Calculated properties

## cubic FeV2O4, Mn dopant on a vanadium site, 1 of 8 replaced
HSE06 hybrid DFT results
remark: doubtful: it includes the strain energy of another functional's geometry
substitutional energy: 2.27 eV

## LaYbS3 [Cmcm], Ba substituting for La, 1 in 6
HSE06 hybrid DFT results
remark: doubtful: it includes the strain energy of another functional's geometry
substitutional energy: 2.87 eV

## InGa4Al3As8 [Pm], Cd substituting for Ga (site 4 of 4), 1 in 16
MACE-MPA-0 (machine-learned potential) results
substitutional energy: 0.59 eV

## D03 Fe3Ga [Fm-3m, No. 225], In dopant on a Fe site (next to 4 Fe and 4 Ga), 1 of 24 replaced
GGA-PBEsol results
substitutional energy: 1.60 eV

## L12 Ni3Fe [Pm-3m], Al substituting for Ni, 1 in 24
r2SCAN meta-GGA results
substitutional energy: -0.53 eV

## D011 nickel trialuminide, Ag dopant on a Ni site, 1 of 8 replaced
GGA-PBEsol results
remark: doubtful
substitutional energy: 1.96 eV

## β1-Cu3Al [Fm-3m, No. 225], Cr dopant on a Cu site (next to 4 Al and 4 Cu), 1 of 24 replaced
MACE-MPA-0 (machine-learned potential) results
substitutional energy: 1.09 eV

## Co3Al2Si [P4/mmm, No. 123], Sn dopant on an Al site, 1 of 8 replaced
r2SCAN meta-GGA results
substitutional energy: 2.07 eV

## silicon(IV) selenide [P21/c, No. 14], Ru dopant on a Si site (site 2 of 2), 1 of 8 replaced
DFT-LDA results
remark: doubtful: it includes the strain energy of another functional's geometry
substitutional energy: 1.98 eV

## Mn4As6S3 [R3m, No. 160], Si dopant on an As site (site 2 of 4), 1 of 12 replaced
SCAN results
remark: doubtful: it includes the strain energy of another functional's geometry
substitutional energy: 0.31 eV

## 2H-gallium monophosphide, vanadium dopant on a Ga site, 1 of 18 replaced
PET-OMat-S (machine-learned potential) results
substitutional energy: 1.24 eV

## HfZr6C2N5 [Imm2, No. 44], P dopant on a N site (site 4 of 5), 1 of 10 replaced
SevenNet-l3i5 (machine-learned potential) results
substitutional energy: 1.80 eV

## rhombohedral LaGaO3 [R-3c], Sr substituting for La, 1 in 8
PET-OMat-S+D3(BJ) (machine-learned potential) results
substitutional energy: 2.56 eV

## AgHg2InS4 [Cm], Sb substituting for Hg (site 1 of 2), 1 in 8
TM results
remark: doubtful: it includes the strain energy of another functional's geometry
substitutional energy: 0.64 eV

## ordered RuGe0.25Si0.75 [P4/mmm, No. 123], As dopant on a Ge site, 1 of 4 replaced
BEEF-vdW results
remark: doubtful: it includes the strain energy of another functional's geometry
substitutional energy: 0.66 eV

## Sr5Ga9 [R-3m], Y substituting for Sr (16-fold site), 1 in 10
MACE-MPA-0 (machine-learned potential) results
substitutional energy: -0.14 eV

## Ta2VSi2 [P4/mbm, No. 127], Cr dopant on a vanadium site, 1 of 6 replaced
MACE-MPA-0 (machine-learned potential) results
substitutional energy: 0.58 eV

## HfZrCS [P-3m1], Se substituting for S, 1 in 8
PET-MAD-S 1.6 (machine-learned potential) results
substitutional energy: 0.84 eV

## B2 cobalt monosilicide, Pd dopant on a Co site, 1 of 16 replaced
r2SCAN+rVV10 results
substitutional energy: 1.45 eV

## CaPtIn5 [P4/mmm, No. 123], Cd dopant on an In site (11-fold site), 1 of 20 replaced
mBEEF results
remark: doubtful: it includes the strain energy of another functional's geometry
substitutional energy: 0.12 eV

## GeAsSe, Si dopant on an As site in a sheet, 1 of 12 replaced
r2SCAN meta-GGA results
remark: doubtful
substitutional energy: 1.37 eV

## CuMnBr6 [C2/m, No. 12], Ag dopant on a Cu site, 1 of 4 replaced
MACE-MPA-0 (machine-learned potential) results
remark: doubtful: it includes the strain energy of another functional's geometry
substitutional energy: 0.03 eV

## Ti2Pd9Ge [P4/mmm, No. 123], Li dopant on a Pd site (site 3 of 4), 1 of 36 replaced
HSE06 hybrid DFT results
substitutional energy: 0.61 eV

## silver orthothiophosphate [Pmn21, No. 31], Ca dopant on an Ag site (site 2 of 2), 1 of 12 replaced
PET-OMat-S (machine-learned potential) results
substitutional energy: -3.05 eV

## ScIn2N3 [Cc, No. 9], Pb dopant on an In site (site 2 of 2), 1 of 12 replaced
r2SCAN meta-GGA results
substitutional energy: 2.23 eV

## In2Al4N5As [P3m1, No. 156], Pb dopant on an In site (site 2 of 2), 1 of 8 replaced
r2SCAN meta-GGA results
substitutional energy: 2.44 eV

## Li2CdSiO4 [Pmn21], Bi substituting for Si, 1 in 4
PET-OMat-S+D3(BJ) (machine-learned potential) results
substitutional energy: 7.56 eV

## Cu3SbSe4 [I-42m], Sc substituting for Sb, 1 in 4
SevenNet-0 (machine-learned potential) results
substitutional energy: -2.75 eV

## Sr2Pd5P2 [P4/mmm, No. 123], La dopant on a Sr site (16-fold site), 1 of 8 replaced
GGA-PBEsol results
substitutional energy: -0.91 eV

## cubic RbCdF3 [Pm-3m], Ag substituting for Cd, 1 in 7
HSE06 hybrid DFT results
remark: doubtful: it includes the strain energy of another functional's geometry
substitutional energy: 3.68 eV

## Y3CuAl3Si2 [P31m], Cd substituting for Al, 1 in 9
r2SCAN meta-GGA results
substitutional energy: 0.46 eV

## Hg2SiS4 [I-4, No. 82], Al dopant on a Hg site (site 2 of 2), 1 of 10 replaced
DFT-LDA results
remark: doubtful: it includes the strain energy of another functional's geometry
substitutional energy: -0.89 eV